| Formula | Space group | Case | Theory | Remark | Result |
|---|---|---|---|---|---|
| AlN(0001) with 0.75 ML OH and 0.25 ML H2O on the top-layer Al atoms | - | band of the Al-O stretch of OH bonded to Al (mixed with the bend of OH bonded to Al; motion of the slab's own bonds; the higher in wavenumber of 2 such; 2 modes per cell), 1.0 nm² cell | r2SCAN+rVV10 | the slab has an unscreened polarization field; noisy force constants | harmonic wavenumber (intensity-weighted mean) 797 cm-1 |
| o-HfO2 | No. 29 | Sr–H complex (Sr_{Hf}–H_{i}), charge -1, C1 symmetry, local vibrational mode: the highest of 3, mainly a stretch of O-H | HSE06 at r2SCAN's lattice | the structure may be metastable in r2SCAN | harmonic wavenumber 3664 cm-1 |
| cubic diamond (C) | - | Al–B complex (Al_{C}–B_{C}), charge +1, nearly C3v symmetry, local vibrational mode: the 2nd highest of 2 | DFT (r2SCAN) | - | harmonic wavenumber 1363 cm-1; harmonic wavenumber (¹⁰B in place of ¹¹B at the defect's B) 1384 cm-1 |
| Si2N2O | Cmc21 | P on Si's site next to P on Si's site, charge -2, C1 symmetry, local vibrational mode: the highest of 2, mainly a stretch of N-P | RPBE at r2SCAN's lattice | its lab check passed, but had no case like this | harmonic wavenumber 1276 cm-1 |
| clean Ru(0001) | - | band of the antisymmetric C-H stretch of CH3 bonded to C (4 modes per cell) at the reacting site after the step ZnEt2 → ZnEt* + Et*, 1.0 nm² cell | rev-vdW-DF2 | such values missed their lab check in r2SCAN+rVV10; the product may have lower forms | harmonic wavenumber (intensity-weighted mean) 2962 cm-1 |
| zinc-blende ZnSe | - | H–H complex (H_{i}–H_{i}), charge 0, D2d symmetry, local vibrational mode: the 2nd highest of 3, mainly a rattling of the whole H2 molecule, 2-fold degenerate | RPBE at r2SCAN's lattice | - | harmonic wavenumber (64-site cell, one k-point) 666 cm-1 |
| α-cristobalite SiO2(101) surface with 4.9 single silanol groups per nm² | - | band of the bend of OH bonded to Si (mixed with the rock of CH3 bonded to N; antisymmetric N-C stretch of CH3 bonded to N; the highest in wavenumber of 3 such; one mode per cell) at the reacting site after the step O-H* + HfCp(NMe2)3 → O-Hf(C5H5)(NMe2)2* + HNMe2, 1.6 nm² cell | rev-vdW-DF2 | such values missed their lab check in r2SCAN+rVV10; the product may have lower forms | harmonic wavenumber 1177 cm-1 |
| amorphous InGaZnO4 with a surface OH density of 6.9 nm⁻² | - | gain peak (mostly the Si-H stretch of SiH2 bonded to two O; the lower in wavenumber of 2 such) in the infrared difference spectrum (after less before, reacting groups only, field normal to the surface, 20 cm-1 line width) of the step O-H* + O-SiH2(NHtBu)* → (O)2SiH2* + tBuNH2 (earlier: SiH2(NHtBu)2 binds at O-H and loses NHtBu as tBuNH2), 1.2 nm² cell | r2SCAN+rVV10 | such values missed their lab check in r2SCAN+rVV10; one small patch, and a learned potential made the glass; the product may have lower forms | harmonic wavenumber 2112 cm-1 |
| Si(100)-(2×1), with one H on each dimer atom | - | band of the symmetric N-C stretch of CH2 bonded to C and N (mixed with the C-C stretch of CH3 bonded to C; rock of CH3 bonded to C; the higher in wavenumber of 2 such; one mode per cell) at the reacting site after the step Si-H* + Hf(NEt2)4 → Si-Hf(NEt2)3* + HNEt2, 1.2 nm² cell | r2SCAN+rVV10 | the product may have lower forms | harmonic wavenumber 884 cm-1; harmonic wavenumber with D in place of H 728 cm-1 |
| β-Si3N4(0001) with 6.0 OH/nm² and 6.0 NH/nm² | - | band of the umbrella of CH3 bonded to Si (3 modes per cell) at the reacting site after the step O-H* + SiMe3(NMe2) → O-SiMe3* + HNMe2, 1.5 nm² cell | DFT-PBEsol | such values missed their lab check in r2SCAN+rVV10; the product may have lower forms | harmonic wavenumber (intensity-weighted mean) 1223 cm-1 |
| zircon-type HfSiO4 | - | B–vacancy complex (B_{Si}–v_{O}), charge 0, Cs symmetry, local vibrational mode: the 2nd highest of 2 | HSE06 at r2SCAN's lattice | its lab check passed, but had no case like this; may lie within the host's longitudinal optical band | harmonic wavenumber 1155 cm-1 |
| alpha-Al2O3 | - | C–N complex (C_{O}–N_{O}), charge 0, C1 symmetry, local vibrational mode: the only one | HSE06 at r2SCAN's lattice | its lab check passed, but had no case like this | harmonic wavenumber 969 cm-1 |